Computed values

formula; case; functional; remark; result
clean a-InGaZnO4 slab; "surface In atom (bonded to 4 O, and to N of the adsorbate; 1.1 Å below the adsorbate-free surface's top heavy atom) beside intact adsorbed Zr(NMe2)4, coverage 0.86 per nm²"; r2SCAN ΔSCF on r2SCAN+rVV10 geometries; "its lab check passed, but had no case like this; one small patch, and a learned potential made the glass; partly dissociated, with a bond stretched by over 18%"; "ΔBE(In 3d5/2) vs. the substrate peak -0.21 eV; initial-state contribution to the In 3d5/2 core-level shift relative to the substrate peak -0.14 eV; final-state component of the In 3d5/2 CLS (referenced to the substrate line) -0.07 eV"
fluorinated bixbyite In2O3(111), with 3.4 bridging F per nm²; "surface In atom (bonded to 4 O and 2 F; 1.2 Å below the surface's top heavy atom; one of 3 alike)"; HSE06 ΔSCF on r2SCAN+rVV10 geometries; its lab check passed, but had no case like this; ΔBE(In 3d5/2) vs. the substrate peak 0.57 eV
F–Si(100)(2×1) with one Si–F bond per dimer atom; "In atom (in C2H6In; bonded to 2 C, and to F of the surface) of reacted InMe3 (split into C2H6FIn (with F from the slab, with no bond to the surface) and CH3 (on Si)), coverage 0.85 per nm²"; PBEsol ΔSCF on r2SCAN+rVV10 geometries; "not checked against measurements; other products may be lower"; ΔBE(In 3d5/2) vs. In bonded to 3 C in InMe3(g) 0.55 eV
clean (110) surface of InP; "surface In atom (bonded to 3 P, and to Cl of the adsorbate; 0.3 Å below the adsorbate-free surface's top heavy atom) beside the adsorbed product of the step HfCl4 → HfCl3* + Cl*, coverage 0.68 per nm²"; HSE06 ΔSCF on r2SCAN+rVV10 geometries; "its lab check passed, but had no case like this; the product may have lower forms"; ΔBE(In 3d5/2) vs. the substrate peak 0.08 eV